Calculated properties

Mo(111)/wz-Al<sub>0.86</sub>Sc<sub>0.14</sub>N(0001)/Mo(111) heterostructure under short-circuit conditions, 8 cation planes thick, ordered alloy with zigzag chains of the rarer cation, bcc Mo strained to fit the film, abrupt single-domain model, at the interface that the polarization points toward by r²SCAN+rVV10 (remark: not checked against measurements; the electrode is strained by up to 5.8%) → area-normalised count of contacts from film scandium to electrode molybdenum 11.5 per nm², length of the shortest contact between scandium in the film and molybdenum in the electrode 2.88 Å, avg. contact length, film Sc to electrode Mo 3.27 Å